Task: estimate the PBEsol on rescaled r2SCAN geometries (VASP) result for interstitial Li at the double Shockley stacking fault (6,2) on (0001) in SiC (P63mc) (4H polytype, Zhdanov numbers counted towards the Si face, charge +1, relative to its lowest site in the bulk on the polar fault's lower-energy side) (remark: not checked against measurements; uncertain by about 0.01 eV from the potential step across the fault).
Answer: E_site (2.2 Å from the fault midplane toward the anion face, neighbors: 4 C) 0.068 eV and E_site (4.7 Å from the fault midplane toward the anion face, neighbors: 4 C) 0.013 eV